DFT results

Within PBEsol, ordered Sn0.25Ge0.625Si0.125 (P3m1) (remark: without LO-TO splitting) is found to have a highest-frequency Γ mode without LO–TO splitting of 372 cm⁻¹.

α-GeTe was studied in PBEsol (remark: without LO-TO splitting), where its highest-frequency Γ mode without LO–TO splitting equals 120 cm⁻¹. Experiment gives GeTe (R3m) a highest zone-centre phonon of 140 cm⁻¹ (rhombohedral, A1 mode, Raman).

CuAuZnGeSe4 (I-4) (on the lattice of CuAuZnGeS4) was studied in MS1, where its calculated smallest direct gap equals 0.322 eV.

Within HSE06, FeNaS3 (R-3) (-1% isotropic strain within the (0001) plane) is found to have a strain energy per atom of 1.665 meV atom⁻¹ and a half-trace of the in-plane stress tensor (compression negative) of -1.439 GPa.

Ba2CaAu (P4/mmm) was studied in PET-MAD-S 1.6 (machine-learned potential), where its Hill shear modulus equals 12.36 GPa, its Young's modulus E in the Hill approximation equals 30.73 GPa, its second-order elastic constant C11 equals 42.93 GPa, its second-order elastic constant C12 equals 7.01 GPa, its second-order elastic constant C13 equals 11.93 GPa and its second-order elastic constant C33 equals 32.38 GPa.

TiAgCu (I4mm) was studied in SevenNet-l3i5 (machine-learned potential), where its average volume per atom equals 15.4 Å³/atom.

ordered Al0.25In0.75P0.5As0.25Sb0.25 (P1) (+1% uniaxial deformation along [010]) was studied in HSE06, where its lattice parameter a equals 5.987 Å, its unit-cell edge length b equals 6.072 Å, its cell parameter along the c axis equals 7.298 Å, its ρ_calc equals 4.832 g/cc, its mean NN distance equals 2.500 Å and its shortest As–X distance (X in the first shell) equals 2.495 Å.

Ni2AuAl (P4/mmm) was studied in r2SCAN, where its formation energy equals -0.36 eV atom⁻¹.

SrMg6In2 (P4/mmm) was studied in PBEsol+U, where its average volume per atom equals 25.4 Å³/atom.

TlGeSbI6 (P312) was studied in WC, where its mh* (harmonic average over directions) equals 0.352 m0.

Within TPSS, Al3AsSb2 (I-4m2) (-2.4% isotropic strain within the (001) plane) is found to have a strain energy per atom of 9.254 meV atom⁻¹ and a half-trace of the in-plane stress tensor (compression negative) of -2.282 GPa.

Al8Zr3Y (R3m) was studied in PBEsol (remark: without LO-TO splitting), where its highest-frequency Γ mode without LO–TO splitting equals 464 cm⁻¹.